First-principles data

Within r2SCAN+rVV10//rev-vdW-DF2, the reaction CH3CH(CH3)OH* → CH3CH(CH3)O* + H* on Si-terminated C49-TiSi2(021) (axes a < c < b) (remark: not checked against measurements) is found to have a ΔE_rxn (species adsorbed separately) of -1.61 eV.

Within HSE06-D3//r2SCAN+rVV10, imidazole adsorbed on hydroxylated anatase TiO2(001), with 4.7 terminal OH per nm² (molecular adsorption, coverage 0.78 nm⁻²) (remark: not checked against measurements; the real surface's reconstruction is left out) is found to have an adsorption energy E_ads (negative = exothermic) of -1.22 eV.

A pair made of antisite Zn on the Ga sublattice and antisite Zn on the Ga sublattice in IGZO (P2/m) (Ga and Zn ordered in rows, charge 0, spin 1, about C2h symmetry, nucleus: Zn with 5 O at 1.96 to 2.20 Å, 2.04 Å from the atom with the most spin, mean of 4 alike) was studied in r2SCAN on HSE06 geometries (remark: the isotropic part lacks core polarization), where its isotropic hyperfine coupling constant of ⁶⁷Zn equals -8.18 MHz and its ⁶⁷Zn dipolar hyperfine coupling T (A∥ = a_iso + 2T) equals -0.75 MHz.

One CO2 molecule in a-SiBCN containing 8 at.% H (Si28B24N54C8H10 cell) (most favorable site in one cell, center to nearest glass atom 2.78 Å before insertion, shortest contact after insertion 2.20 Å for O–H) was studied in rev-vdW-DF2 on r2SCAN+rVV10 geometries (remark: not checked against measurements; the glass is a bond-switching model; for the intact gas, which may also react with the glass), where its ΔE_sol (free gas → dissolved state, negative if exothermic) equals -0.44 eV.

Within RPBE on rescaled r2SCAN geometries, F trapped at a vacancy of Si in RuSi (Pm-3m) (F next to 8 Ru and 6 Si, including the vacancy's formation, F taken from HF with release of H2, removed Si referred to the pure element) (remark: not checked against measurements) is found to have a heat of solution without zero-point correction of 3.03 eV and a solution energy E_sol with r²SCAN ZPE of 2.96 eV.

Within r2SCAN+rVV10, the reaction P-O + H2O → P-OH + H-O of one molecule with one P-O bond in Si28B6P4O75 glass (a borophosphosilicate with Si, B and P in the atomic proportions 14:3:2) (one typical scissile bond of 1.57 Å, first coordination shell of the attacked P: 4 O, of the leaving O: 1 P and 1 Si subtending 127°) (remark: barely checked against measurements; the glass is a bond-switching model; other bonds change too; probably about 0.2 eV too low, to judge by coupled cluster on molecules; the highest of 3 saddles; the H passes by way of another atom; includes the molecule's move from another atom, where it may react more easily; a higher saddle may lie on the way) is found to have an E_act with respect to the molecule's most favorable state next to the bond of 1.64 eV.

An O atom (bonded to 1 Ga and 3 Zn; 3.11 Å from the defect) at an O vacancy holding one H (charge +1; as H on metal; the missing O was bonded to 1 In, 1 Ga and 1 Zn; nearest metals In at 1.8 Å, Zn at 2.5 Å, Ga at 2.6 Å, In at 3.2 Å and Zn at 3.4 Å) in amorphous In-Ga-Zn oxide (In:Ga:Zn = 1:1:4) was studied in r2SCAN (remark: such values missed their lab check; a learned potential made the glass), where its ¹⁷O quadrupolar coupling constant C_Q equals -2.29 MHz and its electric field gradient asymmetry parameter equals 0.49.

Within HSE06, interstitial H near the interface of amorphous HfO2 on amorphous In3GaZn2O8 (0.1 Å into the amorphous HfO2 from interface 2, bonded to 1 O at charge +1, bonded to 1 Hf + 1 In at charge -1) (remark: one site in one model) is found to have a net spin magnetic moment in charge state 0 of 1 μB, a Q(H) from IAO analysis, charge state 0 of 0.03 e and a highest Hirshfeld atomic spin density, on H, q = 0 of 0.52 μB.

Within transition-state theory on optB88-vdW//r2SCAN+rVV10, the reaction Mo(MeCp)(CO)2(NO) → O* + C8H7MoNO2* (Mo(MeCp)(CO)2(NO) = dicarbonyl(methylcyclopentadienyl)(nitrosyl)molybdenum) at a full inhibitor layer of acetic acid (bound by AcOH → C2H3O2* + ½ H2; 7.4 per nm²), less one molecule per cell, on bare W(110) (1.48 nm² cell, gas at 10 Pa) (remark: not checked against measurements; a product has no bond to the surface, and might desorb; its electronic state is in doubt; with estimated vibrations) is found to have a log10(r_net / s⁻¹) per site at 150 °C, competing reactions neglected of -17.6, a log10(r_net / s⁻¹) per site at 250 °C, competing reactions neglected of -15.2 and a log10(r_net / s⁻¹) per site at 350 °C, competing reactions neglected of -13.6.

Within HSE06 on r2SCAN+rVV10 geometries, h-BN-like GaN with 8.33% La substitution on the cation sublattice, layers constrained to be planar (0 GPa, Ga44La4N48 quasirandom supercell, single configuration) (remark: not checked against measurements) is found to have a ΔEv relative to wurtzite (anion alignment) of 0.26 eV and a ΔEc relative to wurtzite (anion-aligned) of -0.09 eV.

Within LAK on r2SCAN geometries, a Ga atom (bonded to 5 O; 2.99 Å from the defect) at an O vacancy holding two H (charge 0; as two H on metals; the missing O was bonded to 1 Ga and 3 Zn; nearest metals Zn at 1.7 Å, Zn at 1.9 Å, Zn at 1.9 Å, Ga at 2.4 Å and In at 3.5 Å) in amorphous multicomponent oxide with In, Ga and Zn cations in a mole ratio of 1:2:1 (remark: such values missed their lab check; a learned potential made the glass; includes a lasting rearrangement of the glass) is found to have a NQCC C_Q for Ga-71 of 14.0 MHz.

Within PW6B95-D3(BJ)//ωB97X-D3(BJ), the gas-phase conversion of Al(C2H5)3 to Al(C2H5)2Cl via protonolysis by HCl with release of C2H6 (remark: the same calculation in ωB97M-V missed its lab check on activation energies) is found to have a ΔH‡ (298 K, singlet path, vs. separated reactants) of -12.4 kJ mol⁻¹.

aqueous [Fe(NH2OH)(OH)(H2O)4]⁺ (octahedral, quintet, ligand bound by 1 amine N, protonated at O on N; ligand, in any protonation state: hydroxylamine) was studied in ωB97M-V/SMD//B3LYP-D4 with no outer waters, where its HOMO level equals -8.370 eV, its E_LUMO (possibly a diffuse state) equals 0.483 eV, its implicit-solvent free energy of solvation equals -353.7 kJ mol⁻¹ and its dipole moment about the center of mass equals 9.49 D.

Within ωB97M-V/SMD//B3LYP-D4, Si-O bond breaking by H2F3⁻(aq) in SiO2 modeled as a Si(OSiH3)2(OH)-OSiH3 cluster (extra explicit waters: 3, etchant: 1 M, mechanism: associative) (remark: this method missed its lab check) is found to have a ΔG of the reactant complex vs. separated reactants (25 °C) of 27.0 kJ mol⁻¹, a relative Gibbs free energy of TS1 (Si-F bond forming and 2 H transfers, 25 °C, separated reactants set to zero) of 43.9 kJ mol⁻¹, a free-energy difference at 25 °C (first intermediate, an adduct, minus separated reactants) of 35.1 kJ mol⁻¹, a relative Gibbs energy of TS2 (hydrogen transfer, 25 °C, separated reactants as zero) of 38.3 kJ mol⁻¹, a relative free energy at 25 °C of the adduct formed as the second intermediate, with the sum of the isolated reactants set to zero of 34.9 kJ mol⁻¹ and a ΔG(separated reactants → Si-O cleavage TS3) at 25 °C of 38.5 kJ mol⁻¹.

Within LAK + Landauer transport, the Σ75 (7-51)[11-2] symmetric tilt grain boundary in rock-salt TiC (remark: the same calculation in r2SCAN missed its lab check on pure metals' clean boundaries) is found to have a resistance–area product (RA) of 6.65 fΩ m², a ⟨R⟩, average electron reflection probability of 68.4 % and a Landauer–Büttiker conductance per unit area of 0.1028 ×10¹⁵ S/m².

Mn incorporated on the Si sublattice in β-silicon nitride (charge -1, spin 2, about Cs symmetry, nucleus: Si with 4 N at 1.67 to 1.75 Å, 3.08 Å from the atom with the most spin, mean of 4 alike) was studied in DD-PBE0 on HSE06 geometries, where its atomic spin population (Voronoi partitioning) equals 0.014 electrons.

gaseous Rh(C5Me5)(CO) (name: carbonyl(pentamethylcyclopentadienyl)rhodium) was studied in ωB97M-V//ωB97X-D3(BJ), where its Rh 4d character of the excess-electron orbital in the relaxed anion equals 40 %, its C 2p character of the excess-electron orbital in the relaxed anion equals 32 %, its Rh 5s character of the excess-electron orbital in the relaxed anion equals 18 % and its r_rms of the extra electron's orbital in the relaxed anion equals 2.0 Å.

loss of the allyl radical from gaseous Ir(C3H5) was studied in PBE0-D3(BJ)//ωB97X-D3(BJ) (remark: not checked against measurements; includes a large, rough spin-orbit shift), where its ΔE_diss(0 K) equals 3.00 eV.

Within HSE06 + Boltzmann transport with a constant mean free path, 1H-CaAlSi (at the r2SCAN equilibrium geometry) (remark: not checked against measurements) is found to have a transverse orbital magnetoresistance ratio averaged over three axes for field times mean free path of 100 T nm of 0.42 %, a transverse orbital magnetoresistance ratio averaged over three axes for field times mean free path of 1000 T nm of 19 %, a three-axis-averaged longitudinal orbital magnetoresistance at Bλ = 100 T·nm of 0.22 % and a three-axis-averaged longitudinal orbital magnetoresistance at Bλ = 1000 T·nm of 12 %.

The reaction PH3(g) → PH2* + H* (dissociative adsorption) at the two atoms of one dimer (bare Si and bare Si) on adsorbate-free Si(001)-(2×1) with one Sn atom immediately below the reaction site (surface supercell of 2.36 nm²) was studied in transition-state theory on r2SCAN+rVV10 (remark: this method missed its lab check on barriers), where its log rate (base 10, s⁻¹ per free site) with the gas at 1 Torr as the initial state, at 800 °C equals 4.7 and its log rate (base 10, s⁻¹ per free site) with the gas at 1 Torr as the initial state, at 1000 °C equals 4.4.

the vapor-phase conversion of Rh(CH2CHCH2)(CO)2 and BH3 into RhH(CO)2 and BH2CH2CHCH2 by exchange of ligands was studied in PBE0-D3(BJ)//ωB97X-D3(BJ) (remark: not checked against measurements), where its 298 K enthalpy of the transition structure for elementary step 1 of 2 on the singlet PES relative to infinitely separated reactants equals -21.0 kJ mol⁻¹.

the gas-phase dissociative ionization e⁻ + SiMe2(NCO) → SiMe(NCO) + CH3⁺ + 2 e⁻ was studied in r2SCAN-D4//ωB97X-D3(BJ) (remark: not checked against measurements), where its thermochemical reaction threshold ΔE(0 K) equals 12.67 eV.

Within scalar-relativistic PBE0, the neon–lead neutral-atom pair in isolation (lowest electronic state found, relative to the separated-atom limit) (remark: not checked against measurements; lacks spin-orbit coupling, which matters here) is found to have a V(r = 0.9 Å) of 167.8 eV, a V(r = 1 Å) of 108.8 eV, a V(r = 1.1 Å) of 69.56 eV, a V(r = 1.2 Å) of 44.52 eV, a V(r = 1.3 Å) of 28.64 eV and a V(r = 1.4 Å) of 18.57 eV.

The reaction O-H* + Zr(NMe2)4 → O-Zr(NMe2)3* + HNMe2 (Zr(NMe2)4 = tetrakis(dimethylamido)zirconium) at a full inhibitor layer of bis(dimethylamino)dimethylsilane (bound by SiMe2(NMe2)2 + H* → SiC4H12N* + C2H7N; 2.3 per nm²) on hydroxylated monoclinic ZrO2(-111), with 4.5 bridging OH per nm² (1.33 nm² cell, gas at 10 Pa) was studied in transition-state theory on rev-vdW-DF2//r2SCAN+rVV10 (remark: not checked against measurements; from a constrained structure, not a true saddle; the reference layer relaxed to a lower form; with estimated vibrations), where its log10 of the forward rate constant from the adsorbed state (s⁻¹) at 250 °C equals -44.4.